Simulation summary

## MgAuZn (space group Pnma)
DFT (r2SCAN) results
calculated density: 9.01 g cm⁻³
decomposition energy ΔEd (compound minus competing phases): -9 meV atom⁻¹
E_coh: 2.62 eV atom⁻¹
DOS at the Fermi level: 0.33 per eV per atom

## Li₃Ni₄TiO₈ (space group C2/m)
DFT (r2SCAN) results
ΔEf: -1.88 eV atom⁻¹

## Ba5YO6 (space group C2/m)
DFT (r2SCAN) results
ΔEf: -2.85 eV atom⁻¹

## MgIn₂S₄ (space group Imma)
r2SCAN+rVV10 results
mean refractive index change per unit pressure: -7.07 10⁻³ per GPa
maximum stress-optic constant C: 27.43 per TPa
maximum acousto-optical figure of merit n⁶p²/(ρv³) for longitudinal sound waves: 9.90 10⁻¹⁵ s³/kg
maximum n⁷p²/(ρv) for Brillouin scattering: 162.4 10⁻⁹ m² s/kg

## cubic Na₂WO₄
r2SCAN+U results
theoretical energy gap: 5.74 eV

## LaGaGeH (space group P3m1)
r2SCAN+rVV10 results
mean atomic volume: 17.9 A^3/atom

## Y₂GaP (space group Cmcm)
DFT (r2SCAN) results
ΔEf: -1.31 eV atom⁻¹

## Zn₂TeS (space group Cm)
hybrid DFT (HSE06) results
theoretical direct band gap: 2.04 eV
calculated density: 4.99 g cm⁻³
decomposition energy ΔEd (compound minus competing phases): 49 meV atom⁻¹

## Cu₂CdSiSeS₃ (space group Cm)
r2SCAN+rVV10 results
net magnetic moment μ: 0.00 μB/atom

## BiMgO₃(0001) (space group R3)
DFT (r2SCAN) results
E_surf: 0.58 J m⁻²

## Zr3AuS (space group Cmcm), temperature: 300, mass of: S, mass: 91.0
Boltzmann equation in r2SCAN, with S's mass set to 91 results
remark: without scattering by electrons; metallic, and in good metals electrons carry most of the heat; the lattice part leaves out scattering by electrons, so may be too high
r2SCAN Boltzmann-transport lattice thermal conductivity κ_lat at 300 K, averaged over x, y and z, with the mass of one element artificially changed: 3.12 W/m-K
phonon thermal conductivity κph in the highest-κ direction at 300 K, from the Boltzmann equation with r2SCAN and a modified mass for one element: 4.51 W/m-K
lattice thermal conductivity along the least conductive direction at 300 K (BTE, r2SCAN, one element's atomic mass modified): 1.93 W/m-K
lattice thermal conductivity anisotropy κ_max/κ_min at 300 K with one element's mass changed (BTE, r2SCAN): 2.34
isotopically pure average lattice thermal conductivity at 300 K (r2SCAN, BTE, one element's mass changed): 3.19 W/m-K
lattice thermal conductivity along the a axis at 300 K from the Boltzmann transport equation in r2SCAN with the atomic mass of one element changed: 2.91 W/m-K

## ZrBr(0001) (space group R3̄m)
r2SCAN+D4 results
E_surf: 0.10 J m⁻²

## ZrAuIn (space group F4̄3m)
Boltzmann equation in the hybrid HSE06 results
relative coherence contribution to the lattice thermal conductivity at 300 K (BTE, HSE06): 0.49 %
ratio of largest to smallest principal lattice thermal conductivity at 300 K from the phonon Boltzmann equation at the HSE06 level: 1.00
smallest eigenvalue of κ_lat (HSE06, phonon BTE, T = 300 K): 13.61 W/m-K
mode-averaged relative phonon linewidth ⟨Γ/ω⟩ (HSE06 + BTE, 300 K): 0.48 %
orientation-averaged phonon thermal conductivity at 300 K calculated with the HSE06 hybrid functional: 13.6 W/m-K

## Ca₂Ru₃O₈ (space group C2/m)
hybrid DFT (HSE06) results
phonon mean free path at 50% cumulative lattice thermal conductivity at 300 K (BTE, HSE06): 42.6 nm
four-phonon scattering rate normalized to the total rate for heat-carrying phonons at 300 K (BTE at the HSE06 level): 2.9 %

## Ti₄NbGe₃ (space group P3̄1m), spin-orbit: if heavy
anisotropic Eliashberg theory in r2SCAN results
anisotropic Migdal–Eliashberg critical temperature Tc (r²SCAN, SOC-corrected where applicable): 0.4 K

## SrSi₂O₅ (space group C2/c)
DFT (r2SCAN) results
bulk modulus K: 62 GPa

## Ta₃Al₂C (space group P4₁32)
the Boltzmann equation for a metal (on r2SCAN's electron-phonon coupling, with PBEsol's spin-orbit correction) results
r2SCAN electron mean free path at 300 K, including any spin-orbit correction: 4.6 nm
phonon-limited electrical resistivity at 300 K (r2SCAN, including any spin-orbit correction): 96.31 μΩ·cm
electrical resistivity of a square nanowire 8 nm wide at 300 K (r2SCAN, with any SOC correction): 152.5 μΩ·cm
τ_Drude(300 K): 13.6 fs
ρ_max/ρ_min over directions (r2SCAN, SOC-corrected where applicable): 1.00
ρph(300 K) along the best-conducting direction (r2SCAN, SOC-corrected where applicable): 96.31 μΩ·cm

## LiScS₂(101̄4) (space group R3̄m)
DFT (r2SCAN) results
E_surf: 0.51 J m⁻²

## Sc3As2S (space group Immm)
DFT (r2SCAN) results
RMS Fermi velocity vF,rms: 6.78 10⁵ m/s
plasma frequency along the a axis: 3.83 eV
plasma energy along the b direction: 4.37 eV
ωp (E ∥ c): 4.21 eV

## S₄N₂ (space group P4₂nm)
r2SCAN+rVV10 results
mean atomic volume: 19.4 A^3/atom

## P2TeSe2 (space group C2/m), (40-1) surface
r2SCAN+rVV10 results
E_surf: 0.26 J m⁻²

## CaC₂ (space group I4/mmm)
DFT (r2SCAN) results
ΔEf: -0.14 eV atom⁻¹
experiment: formation enthalpy -59.8 kJ/mol, or -0.207 eV/atom (C11, 298 K)

## Zn₄O₃Se (space group I4̄2m)
DFT (r2SCAN) results
calculated density: 5.77 g cm⁻³
decomposition energy ΔEd (compound minus competing phases): 112 meV atom⁻¹
E_coh: 3.42 eV atom⁻¹

## Sc₅O₅N (space group Cm)
DFT (r2SCAN) results
theoretical energy gap: 0.00 eV

## ScNb₂O₆ (space group P2₁/c)
r2SCAN+rVV10 results
remark: the magnetic order is undecided
site magnetic moment (max.): 0.21 Bohr magnetons
saturation magnetization: 0.10 T
absolute spin polarisation at the Fermi level: 65 %
energy by which FM order is favored over the best competing order: 2 meV per magnetic atom

## Ca2Ga2SeS4 (space group P-3m1)
r2SCAN+rVV10 results
theoretical energy gap: 0.57 eV

## Li2MgSiS4 (space group Pmn21)
r2SCAN+rVV10 results
bulk modulus K: 46 GPa

## GdVB₄ (space group Pbam)
DFT (r2SCAN) results
ΔEf: -0.73 eV atom⁻¹

## Hf₂AlC MAX phase
DFT (r2SCAN) results
ΔEf: -0.77 eV atom⁻¹

## mullite-type Bi₂Ga₄O₉
G₀W₀@r2SCAN, before the exciton results
theoretical fundamental gap from G0W0 without electron–hole interaction: 4.94 eV

## Ni₅Zn₂Ge (space group I4/mmm)
r2SCAN, harmonic results
lowest zone-centre optical mode frequency calculated with r2SCAN (negative if imaginary): 140 cm^-1
highest Γ-point phonon frequency without LO-TO splitting (r2SCAN): 272 cm^-1
minimum r2SCAN phonon frequency at cell-doubling zone-boundary points (negative if imaginary): 20 cm^-1
r²SCAN minimum phonon frequency (negative if imaginary, otherwise set to 0): 0 cm^-1
maximum phonon frequency (r2SCAN): 285 cm^-1
mode-averaged phonon frequency ω_avg from the r2SCAN meta-GGA: 182 cm^-1

## InAl₂N₃ (space group Cmc2₁)
DD-r2SCANH with spin-orbit coupling results
theoretical energy gap: 4.13 eV